1. Na2NBr [P-6m2, #187]: DFT-PBEsol N(E) within ~0.4 eV of EF 0.320 states/eV per atom